First-principles data

Q: What does r²SCAN give for CaNi3SiGe3O12 (R-3)?
A: The enthalpy of formation is -1.86 eV/atom.

Task: estimate the PET-OMAD-S (machine-learned potential) result for AsBa2F2PRu2 (#74).
Answer: volume 19.6 Å³/atom

Task: estimate the r²SCAN result for GeAs2 (Pa-3).
Answer: volume 20.8 Å³/atom

Task: estimate the PBEsol result for Bi2O6Sr (#162).
Answer: strong-absorption onset (α = 10 μm⁻¹) 2.461 eV, reflectance R at λ = 589 nm 20.08 %, index of refraction at 589 nm 2.593, index of refraction at 193 nm 2.342 and imaginary part of the refractive index at 193 nm 0.670

Task: estimate the PBEsol result for CuNiPt2Rh (#156) (pressurized to 3 GPa).
Answer: unit cell dimension a 4.035 Å, c 4.980 Å, ρ 14.55 g/cm3, average nearest-neighbor distance 2.438 Å and average distance from the Pt site to its first coordination shell 2.595 Å

Task: estimate the LDA result for GaB2NSb2 (P3m1).
Answer: average DOS within approximately ±0.2 eV of the Fermi level 0.081 states/eV per atom

Task: estimate the PET-OMat-S (machine-learned potential) result for Al2PTi6 (#189).
Answer: elastic constant C44 77.39 GPa, Poisson's ratio (Voigt–Reuss–Hill average) 0.290, vL (polycrystal) 6.868 km s⁻¹, polycrystalline transverse sound velocity 3.732 km s⁻¹ and elastic-constant Debye temperature TD 488.4 K

Task: estimate the PET-MAD-S 1.6 (machine-learned potential) result for WGeO4 (Pnna) (-1% biaxial strain in the (001) plane).
Answer: total energy per atom referenced to zero strain 1.411 meV atom⁻¹ and average in-plane normal stress (+ tensile, − compressive) -1.751 GPa

Q: What does r²SCAN give for Ba2BiO9Pb2Sc (#65)?
A: The calculated smallest valence-to-conduction band gap at the same k-point is 1.384 eV.

Task: estimate the HSE06 result for Ta2Ru7Co (P3m1).
Answer: net magnetic moment μ 0.22 μB/atom

Q: What does r²SCAN give for Cd5HgS3Se2Te (#8)?
A: The calculated smallest valence-to-conduction band gap at the same k-point is 0.625 eV.

Q: What does MACE-MPA-0 (machine-learned potential) give for Ge2NpPt2 (#139) (remark: not the ground state)?
A: The enthalpy of formation is -0.47 eV/atom.

Q: What does PBEsol give for Ca5Sc3 (#65)?
A: The volume is 32.2 Å³/atom.

Task: estimate the r2SCAN+rVV10 result for InS2Sb (#160) ((0001) in-plane biaxial strain of -0.75%).
Answer: directional harmonic mean hole mass ⟨1/mh*⟩⁻¹ 0.502 m_0, total energy per atom referenced to zero strain 0.678 meV atom⁻¹ and average in-plane normal stress (+ tensile, − compressive) -0.578 GPa

Task: estimate the PBEsol result for NOV6 (#148).
Answer: volume 11.1 Å³/atom

Task: estimate the r²SCAN result for Mg3Se4Sn3Te2 (#12).
Answer: mean distance between the magnesium site and the 6 closest atoms 2.969 Å